{"compound": "hexagonal GaN", "system": "sodium substitutional on gallium, charge 0, spin 1, about Cs symmetry, nucleus: Ga with 4 N at 1.93 to 1.96 Å, 1.96 Å from the atom with the most spin, mean of 2 alike", "method": "DFT-HSE06", "quadrupole coupling eQVzz/h of ⁶⁹Ga [MHz]": 16.3, "field-gradient asymmetry η": 0.17, "net spin on the atom (in its Voronoi cell) [electrons]": -0.004, "net s spin on the atom (in its PAW sphere) [electrons]": -0.005, "net p spin on the atom (in its PAW sphere) [electrons]": -0.011, "net d spin on the atom (in its PAW sphere) [electrons]": 0.010}